Simulation summary

optB88-vdW//r2SCAN+rVV10 run on amorphous SiO2 with 4.1 OH/nm², reaction O-[C3H9Si]* + Ru(EtCp)(NC4H4) → O-Ru(NC4H4)* + [C3H9Si]EtCp (Ru(EtCp)(NC4H4) = (ethylcyclopentadienyl)(pyrrolyl)ruthenium) at a full inhibitor layer of (dimethylamino)trimethylsilane (bound by SiMe3(NMe2) + H* → SiC3H9* + C2H7N; 2.8 per nm²), 1.45 nm² supercell (remark: not checked against measurements; from a constrained structure, not a true saddle; one patch of a glass that a learned potential made; the slab has a lower form) finished: ETS − E(separated reactants) = 3.70 eV, ΔE‡ (from the adsorbed state) = 4.56 eV
optB88-vdW//r2SCAN+rVV10 run on W(110), with half a layer of O in threefold hollows (2×1), reaction [C6H6N]* + HfCl4 → Cl* + [C6H6N]HfCl3 at a full inhibitor layer of aniline (bound by aniline → C6H6N* + ½ H2; 3.5 per nm²), 1.70 nm² cell (remark: not checked against measurements) finished: net reaction energy with reactants and products at infinite separation = 0.89 eV
transition-state theory on HSE06-D3(BJ)//r2SCAN+rVV10 run on bare amorphous HfO2 substrate, tetrakis(tert-butoxo)hafnium adsorbed, surface cell area 1.19 nm², p = 10 Pa (remark: not checked against measurements; crowded by its periodic images; one patch of a glass that a learned potential made) finished: log10 of the equilibrium site occupancy (fraction of sites) by the intact molecule at 250 °C, neglecting reactions = 0.0
transition-state theory on rev-vdW-DF2//r2SCAN+rVV10 run on clean (100) surface of TiN, reaction [C4H9S]* + TiBr4 → Br* + [C4H9S]TiBr3 at a full inhibitor layer of butanethiol (bound by BuSH → C4H9S* + ½ H2; 5.6 per nm²), surface cell area 1.78 nm², p = 10 Pa (remark: not checked against measurements; a higher saddle may lie on the way; from a constrained structure, not a true saddle; the reference layer relaxed to a lower form; the top may be a constrained point on the way into the layer; with estimated vibrations) finished: Arrhenius activation energy for reaction from the adsorbed state (400 °C) = 3.21 eV, lg(k/s⁻¹) for the reaction starting from the adsorbed state, 400 °C = -12.0, decadic logarithm of the reaction probability per incident molecule at 400 °C = -27.2